With HISS+SOC, we obtain for Ta4Se3S5 (R3m) a near-Fermi-level density of states (DOS, window half-width ≈ 0.4 eV) of 0.369 states/eV per atom.
With hybrid DFT (HSE06), we obtain for Y2ScZn6Al6 intermetallic (Fmmm) a near-Fermi-level density of states (DOS, window half-width ≈ 0.4 eV) of 0.222 states/eV per atom.
With hybrid DFT (HSE06), we obtain for TaTiW2 intermetallic (P4_2/mmc) a near-Fermi-level density of states (DOS, window half-width ≈ 0.4 eV) of 0.952 states/eV per atom.
Calculations on PuAl3 (Pm-3m) (+4.5% biaxial strain in the (001) plane) with DFT (LDA) yield a near-Fermi-level density of states (DOS, window half-width ≈ 0.4 eV) of 1.160 states/eV per atom, an E_strain of 38.45 meV atom⁻¹ and a mean biaxial stress (tension positive) of 6.693 GPa.
Calculations on Co2NiIn3 intermetallic (I4/mmm) (I4/mmm order with 56% unlike pairs) with DFT (r2SCAN) yield a near-Fermi-level density of states (DOS, window half-width ≈ 0.4 eV) of 0.440 states/eV per atom, a spin polarization near E_F of -24.61 % and a maximum site-projected spin moment of 1.218 μB.
With DFT (LDA), we obtain for PtAuAg10 (Cm) (+0.8% uniaxial strain along [010]) a near-Fermi-level density of states (DOS, window half-width ≈ 0.4 eV) of 0.294 states/eV per atom.
Calculations on ZrMn6AlIn3Sn2 (P-6m2) (spins alternating (10-11) planes) with DFT (r2SCAN) yield a near-Fermi-level density of states (DOS, window half-width ≈ 0.4 eV) of 0.650 states/eV per atom and a maximum site-projected spin moment of 3.060 μB.
With WC, we obtain for MnRhAsO (Pmmn) (spins up-up-down-down) a near-Fermi-level density of states (DOS, window half-width ≈ 0.4 eV) of 0.462 states/eV per atom, a maximum site-projected spin moment of 3.650 μB and an energy difference ΔE with respect to the FM-initialised solution of -44.62 meV per Mn atom.
With DFT-PBEsol, we obtain for Ag3AuSb4Te4 (P1) (P1 order) a near-Fermi-level density of states (DOS, window half-width ≈ 0.4 eV) of 0.302 states/eV per atom and an energy difference ΔE with respect to the Cm ordered configuration of -0.227 meV atom⁻¹.
Calculations on the tungsten tantalum telluride WTa3Te8 (P-6m2) (at 2 GPa) with rev-vdW-DF2 yield a near-Fermi-level density of states (DOS, window half-width ≈ 0.4 eV) of 0.604 states/eV per atom.
With DFT-PBEsol, we obtain for the ruthenium palladium platinum germanide RuPdPt6Ge4 (Pm) a near-Fermi-level density of states (DOS, window half-width ≈ 0.4 eV) of 0.323 states/eV per atom.
With DFT (r2SCAN), we obtain for LaAu2Sn intermetallic (R-3m) a near-Fermi-level density of states (DOS, window half-width ≈ 0.4 eV) of 0.378 states/eV per atom.